{"compound": "hexagonal Zn₃Ir₂Ca", "space_group": "#191", "method": "r2SCAN", "plasma frequency [eV]": 4.29, "rms Fermi velocity [×10⁵ m/s]": 4.79, "resistivity times mean free path [×10⁻¹⁶ Ω m²]": 15.8, "lowest plasma frequency [eV]": 2.23, "highest plasma frequency [eV]": 6.74, "resistivity times mean free path along best axis [×10⁻¹⁶ Ω m²]": 7.60}
{"compound": "monoclinic CoFe₃As₈", "space_group": "#10", "method": "r2SCAN", "formation energy [eV per atom]": -0.17}
{"compound": "trigonal HgLiRbF₆", "space_group": "#149", "method": "r2SCAN", "nearest neighbours (Li–F) [Å]": 2.03, "nearest neighbours (Hg–F) [Å]": 2.08, "nearest neighbours (Rb–F) [Å]": 2.79}
{"compound": "monoclinic ordered Zr₀.₅Ti₀.₅Se₂", "space_group": "#10", "method": "r2SCAN+rVV10", "elastic constant (C46) [GPa]": -3.6}
{"compound": "hexagonal CrTi₂B₆", "space_group": "#191", "method": "r2SCAN", "nearest neighbours (B–B) [Å]": 1.73, "nearest neighbours (Cr–B) [Å]": 2.35, "nearest neighbours (Ti–B) [Å]": 2.36}
{"compound": "Sr2MgGa7", "space_group": "P-4m2", "method": "r2SCAN", "formation energy [eV per atom]": -0.47}
{"compound": "monoclinic InScLa₂O₆", "space_group": "#14", "method": "HSE06", "theoretical band gap [eV]": 5.94}
{"compound": "monoclinic GaLi₃K₂O₄", "space_group": "#14", "method": "r2SCAN", "bulk modulus [GPa]": 64}
{"compound": "rhombohedral MnCu₃Li₃O₈", "space_group": "#166", "method": "r2SCAN", "formation energy [eV per atom]": -1.41}
{"compound": "hexagonal TaS₂", "space_group": "#194", "method": "r2SCAN+rVV10", "colour CIELAB (L*)": 58, "colour CIELAB (a*)": -1, "colour CIELAB (b*)": -2, "colour CIELAB (C*)": 2}
{"compound": "trigonal RuTiCl₆", "space_group": "#157", "method": "r2SCAN+U+rVV10", "mean Bader basin volume (Ti) [Å³]": 8.3, "mean Bader basin volume (Ru) [Å³]": 13.6, "mean Bader basin volume (Cl) [Å³]": 27.3}
{"compound": "monoclinic Np₂ScCs₃Te₆", "space_group": "#12", "method": "r2SCAN+rVV10 shifted to the HSE06 gap", "refractive index at 589 nm (perpendicular to the ab plane)": 2.61, "refractive index at 589 nm (along a)": 3.21, "refractive index at 589 nm (along b)": 3.53}